Calculated properties

* Al6CoRh3Ru2 in Pmmm, No. 47, iron atom occupying a rhodium lattice site (8-fold site), x_Fe = 16.7%: PW91 density of states within about 0.4 eV of the Fermi level 0.429 states/eV per atom